Simulation summary

HSE06 run on 2H-AlN, hafnium on the aluminum site next to yttrium on the aluminum site, charge 0, spin 1/2, about C1 symmetry, nucleus: Al with 4 N at 1.87 to 1.89 Å, 3.18 Å from the atom with the most spin (remark: the isotropic part lacks core polarization) finished: ²⁷Al Fermi contact coupling A_iso = 22.7 MHz, axial part b of the aluminum-27 hyperfine interaction (A∥ = A_iso + 2b) = 0.96 MHz
DD-PBE0 on HSE06 geometries run on theta-Al2O3 [C2/m], Si on Al's site next to interstitial H, charge +1, spin 1/2, on the Al site with 4 O at a mean 1.77 Å, about C1 symmetry, nucleus: Al with 6 O at 1.86 to 1.99 Å, 4.0 Å from the atom with the most spin (remark: this charge is never the stable one; the isotropic part lacks core polarization) finished: ²⁷Al Fermi contact coupling A_iso = 17.8 MHz, axial part b of the aluminum-27 hyperfine interaction (A∥ = A_iso + 2b) = 1.55 MHz
r2SCAN on HSE06 geometries run on monoclinic HfO2 [P21/c], Al on Hf's site next to W on Hf's site, charge -1, spin 1, about C1 symmetry, nucleus: Al with 6 O at 1.85 to 2.12 Å, part of the defect, 3.35 Å from the atom with the most spin (remark: the isotropic part lacks core polarization) finished: ²⁷Al Fermi contact coupling A_iso = 20.4 MHz, axial part b of the aluminum-27 hyperfine interaction (A∥ = A_iso + 2b) = 0.91 MHz
DD-PBE0 on HSE06 geometries run on α-quartz GeO2 [P3121], Al on Ge's site, charge +1, spin 1, about C2 symmetry, nucleus: Al with 4 O at 1.68 to 1.84 Å, part of the defect, 1.84 Å from the atom with the most spin (remark: the isotropic part lacks core polarization) finished: ²⁷Al Fermi contact coupling A_iso = -25.0 MHz, axial part b of the aluminum-27 hyperfine interaction (A∥ = A_iso + 2b) = -0.82 MHz
DD-PBE0 on HSE06 geometries run on monoclinic ZrO2 [P21/c], Al on Zr's site next to Ta on Zr's site, charge -1, spin 1/2, about C1 symmetry, nucleus: Al with 6 O at 1.86 to 2.12 Å, part of the defect, 3.77 Å from the atom with the most spin (remark: the isotropic part lacks core polarization) finished: ²⁷Al Fermi contact coupling A_iso = 2.90 MHz, axial part b of the aluminum-27 hyperfine interaction (A∥ = A_iso + 2b) = 0.41 MHz